Calculated properties

## Y5PTe4 [I4/mmm, #139]
hybrid DFT (HSE06) results
computed band gap with spin-orbit coupling: 0.00 eV

## YAgNiF6 [P-31c, #163]
r2SCAN+U shifted to the HSE06 gap results
refractive index at 589 nm (across c): 1.54
refractive index at 589 nm (along c): 1.51

## MoPt2GeSi2 [Pmc21]
DFT (r2SCAN) results
colour CIELAB (L*): 73
colour CIELAB (a*): 2
colour CIELAB (b*): 0.00
colour CIELAB (C*): 2

## LaAgZn11 [C2/m, #12]
DFT (r2SCAN) results
energy of formation: -0.20 eV per atom